Calculated properties

crystal & case & functional & remark & result \\
\hline
amorphous ternary oxide containing indium and gallium in a mole ratio of 1 to 2 & In atom (neighbours O at 2.10, 2.19, 2.20, 2.26 and 2.30 Å; H at 1.80 Å; nearest metal Ga at 3.03 Å; 1.8 Å from the defect) at an O vacancy with one H 2.3 Å away (charge -1; as H on metal; the missing O was bonded to 1 In and 3 Ga; the metals nearest to the vacant site are Ga at 1.6 Å, Ga at 1.7 Å, Ga at 2.3 Å, In at 2.7 Å and Ga at 3.3 Å) & LAK on r2SCAN geometries & such values missed their lab check, which had only other elements; a learned potential made the glass; metals trap two of the electrons, and in HSE06 such forms are almost never as stable as charge +1 & QCC C_Q for In-115 -250 MHz; EFG tensor asymmetry 0.76 \\
amorphous InGaZnO_x (In/Ga/Zn molar ratio 2/3/1) & In atom (bonded to 6 O; 3.57 Å from the defect) at interstitial H (charge +1; as a hydroxyl; nearest metals Ga at 2.5 Å, In at 2.6 Å, Ga at 2.7 Å, In at 2.9 Å and Ga at 2.9 Å) & HSE06 on r2SCAN geometries & such values missed their lab check, which had only other elements; a learned potential made the glass; the sign means little, as η is near 1 & QCC C_Q for In-115 -167 MHz \\
amorphous InGaZnO_x (In/Ga/Zn molar ratio 5/1/6) & In atom (bonded to 5 O at 2.06 to 2.23 Å), defect-free quenched configuration #7 & r2SCAN meta-GGA & such values missed their lab check, which had only other elements; a learned potential made the glass & QCC C_Q for In-115 -143 MHz; EFG tensor asymmetry 0.59 \\
amorphous ternary oxide containing indium and gallium in a mole ratio of 2 to 1 & In atom (bonded to 5 O; 3.33 Å from the defect) at interstitial H (charge +1; as a hydroxyl; nearest metals In at 2.5 Å, In at 2.6 Å, Ga at 2.6 Å, In at 3.0 Å and In at 3.3 Å) & LAK on r2SCAN geometries & such values missed their lab check, which had only other elements; a learned potential made the glass & QCC C_Q for In-115 -209 MHz \\